First-principles data

A H-for-O substitution in B4 ZnO (charge state +1) was studied in HSE06 (partly with r2SCAN force constants) + T-matrix (remark: not checked against measurements; the defect's scattering is probably a little low; a charged defect's resonance can depend on the cell's size; rough, as an atom is too loosely held to be harmonic), where its lowest resonance frequency of phonon scattering from scattering phase shifts, sharp and broad resonances alike equals 1.1 THz.
Within PBEsol (partly with r2SCAN force constants) + T-matrix, a Cu interstitial in zinc-blende InP (F-43m, No. 216) (charge state +1) (remark: not checked against measurements; the defect's scattering is probably a little low; a charged defect's resonance can depend on the cell's size; rough, as an atom is too loosely held to be harmonic) is found to have a lowest resonance frequency of phonon scattering from scattering phase shifts, sharp and broad resonances alike of 0.82 THz.
A Ba-for-Ga substitution in monoclinic Ga2O3 (Ga_tet site, -1 charge state) was studied in HSE06 (partly with r2SCAN force constants) + T-matrix (remark: not checked against measurements; the defect's scattering is probably a little low; a charged defect's resonance can depend on the cell's size), where its lowest resonance frequency of phonon scattering from scattering phase shifts, sharp and broad resonances alike equals 1.8 THz.
A P-for-O substitution in ZnInGaO4 (R3m, No. 160) (ordered model, O site coordinated by 3 Ga and 1 Zn, charge state -1) was studied in PBEsol (partly with r2SCAN force constants) + T-matrix (remark: not checked against measurements; the defect's scattering is probably a little low; a charged defect's resonance can depend on the cell's size; the real, disordered material conducts heat much less well), where its lowest resonance frequency of phonon scattering from scattering phase shifts, sharp and broad resonances alike equals 1.9 THz.